ordered ScTe0.75Se0.25 (Cmmm), Imma ordered phase, 42% dissimilar pairs
functional: PET-MAD-S 1.6 (machine-learned potential)
volume: 24.1 Å³/atom

Y3Ru2In (P4/mmm), +1% uniaxial strain along [100]
functional: PET-MAD-S 1.6 (machine-learned potential)
volume: 21.8 Å³/atom

Sc2PtGa (P4/mmm)
functional: WC
volume: 17.8 Å³/atom

AuIn (P21/m)
functional: MACE-MPA-0 (machine-learned potential)
volume: 21.9 Å³/atom

NbLi3S2Se2 (Cc), Cc ordered phase, 53% dissimilar pairs
functional: MACE-MPA-0+D3(BJ) (machine-learned potential)
volume: 27.4 Å³/atom

LiK2F6 (P-62m)
functional: DFT (PBEsol)
volume: 13.9 Å³/atom

Ga3N2As (I-4m2)
functional: r2SCAN-L
volume: 14.8 Å³/atom

CuPd6 (C2/m)
functional: DFT (PBEsol)
volume: 14.1 Å³/atom